Na$_2$Sc$_2$S$_3$Te (space group C2) was studied in PBEsol, where its lowest optical phonon at the zone centre (negative if imaginary) equals 65.54 cm⁻¹, its mean electronic relative permittivity equals 5.437 and its long-wavelength refractive index (mean over directions) equals 2.332.

wurtzite boron arsenide (at 8 GPa) was studied in r2SCAN, where its lowest optical phonon at the zone centre (negative if imaginary) equals 137.4 cm⁻¹, its mean lattice thermal conductivity at 300 K equals 1162 W/(m K), its lattice thermal conductivity across the c axis at 300 K equals 1244 W/(m K), its lattice thermal conductivity along the c axis at 300 K equals 1000 W/(m K) and its mean lattice thermal conductivity at 300 K with a single isotope of each element equals 1342 W/(m K). Experiment gives BAs (F-43m) at ambient pressure a thermal conductivity of 1000 W/(m K). Experiment gives BAs (cubic, F-43m) at ambient pressure a thermal conductivity of 1300 W/(m K). Experiment gives BAs (zincblende, F-43m) at ambient pressure a thermal conductivity of 1300 W/(m K) (single crystal, 298 K).

Within PET-OMAD-S (machine-learned potential), Mo$_4$ZnGeC$_2$ (space group P$\bar{6}$m2) is found to have a lowest optical phonon at the zone centre (negative if imaginary) of 74.64 cm⁻¹.

Within PBEsol, BeMg3SeTe3 (space group Cm) is found to have a lowest optical phonon at the zone centre (negative if imaginary) of 35.25 cm⁻¹, a mean electronic relative permittivity of 6.021 and a long-wavelength refractive index (mean over directions) of 2.454.

Sc$_6$Sn$_2$C (space group P$\bar{3}$m1) was studied in MACE-MPA-0 (machine-learned potential), where its lowest optical phonon at the zone centre (negative if imaginary) equals 92.73 cm⁻¹.

Ga3AlP2As2 (space group Pmm2) was studied in r²SCAN+D3(BJ), where its lowest optical phonon at the zone centre (negative if imaginary) equals 74.05 cm⁻¹, its mean electronic relative permittivity equals 9.521 and its long-wavelength refractive index (mean over directions) equals 3.086.

Within r2SCAN, VMoN (space group P4/nmm) is found to have a lowest optical phonon at the zone centre (negative if imaginary) of 141.7 cm⁻¹.

In$_3$TaS$_4$ (space group I$\bar{4}$3m) was studied in PBEsol, where its lowest optical phonon at the zone centre (negative if imaginary) equals 24.76 cm⁻¹, its mean electronic relative permittivity equals 9.352, its long-wavelength refractive index (mean over directions) equals 3.058 and its birefringence (extraordinary less ordinary index) equals 0.000.